Crystal & Space group & Functional & Remark & Magnetization M [μB per atom] \\
\hline
Mg3MoN4 & Pmn21 & r2SCAN meta-GGA & - & 0.00 \\
CsCl-type RuZr & - & r2SCAN meta-GGA & - & 0.00 \\
PtGeTe & P2$_{1}$3, cubic & r2SCAN meta-GGA & - & 0.00 \\
ThMg2Si2 & P4/mmm & r2SCAN meta-GGA & - & 0.00 \\
trigonal elemental selenium & - & r²SCAN+rVV10 & - & 0.00 \\
zinc antimonate (ZnSb$_{2}$O$_{6}$) & P4$_{2}$/mnm, tetragonal & r2SCAN meta-GGA & - & 0.00 \\
Ge$_{2}$SeS & R3m, rhombohedral & rev-vdW-DF2 & - & 0.00 \\
BiNiCeH$_{2}$ & P6$_{3}$/mmc, hexagonal & r2SCAN meta-GGA & the magnetic order is undecided & 0.00 \\